First-principles data

Calculations on Cu₂ZnIn₂S₅ [Cm] with a fit to the RPA's screening (on r²SCAN's bands) yield an inverse range of the screening of 1.24 Å⁻¹.

With a fit to the RPA's screening (on r²SCAN's bands), we obtain for CdGa₂SnAs₄ [I-42m] an inverse range of the screening of 1.17 Å⁻¹.

With a fit to the RPA's screening (on r²SCAN's bands), we obtain for Zn₅In₂S₈ [C2] an inverse range of the screening of 1.25 Å⁻¹.

With a fit to the RPA's screening (on r²SCAN's bands), we obtain for Mg₂CdTe₃ [Cc] an inverse range of the screening of 1.10 Å⁻¹.

Calculations on InSbSe₃ [Pnma] with a fit to the RPA's screening (on r²SCAN's bands) yield an inverse range of the screening of 1.19 Å⁻¹.

With a fit to the RPA's screening (on r²SCAN's bands), we obtain for As₂TeSe₂ [P2₁/c] an inverse range of the screening of 1.16 Å⁻¹.

With a fit to the RPA's screening (on r²SCAN's bands), we obtain for Mg₂CdO₃ [Immm] an inverse range of the screening of 1.44 Å⁻¹.

Calculations on LuVO₄ [Cmcm] with a fit to the RPA's screening (on r²SCAN's bands) yield an inverse range of the screening of 1.36 Å⁻¹.